Within DFT (r2SCAN), a Zn atom (bonded to 4 O at 1.92 to 2.00 Å) in amorphous In-Ga-Zn oxide (In:Ga:Zn = 5:1:3) (defect-free, quenched sample 2) (remark: such values missed their lab check; a learned potential made the glass; the sign means little, as η is near 1) is found to have a ⁶⁷Zn quadrupole coupling constant (C_Q) of 19.0 MHz and an EFG asymmetry parameter η of 0.90.

Within r2SCAN+rVV10, P21/c ZrO$_{2}$ with 6.25% of the cations replaced by La, charge-balanced by O vacancies at 1.56% site concentration (zero stress, one Zr$_{30}$La$_{2}$O$_{63}$ special quasirandom structure (SQS)) is found to have a mean net Bader charge of La of 2.14 e, a mean net Bader charge of Zr of 2.68 e and a mean net Bader charge of O of -1.34 e.